First-principles data

We ran r2SCAN+rVV10 on MoO2Cl2 on the bare MgO(100) surface (adsorbed without dissociation, 0.71/nm²) (remark: a bond of the surface opens) and found that its length of the shortest adsorbate-to-surface Cl-Mg bond is 2.56 Å, its length of the shortest adsorbate-to-surface O-Mg bond is 2.13 Å, its length of the shortest adsorbate-to-surface Mo-O bond is 1.97 Å, its largest change in Mo-Cl bond length on adsorption is 0.202 Å and its largest change in Mo-O bond length on adsorption is 0.048 Å.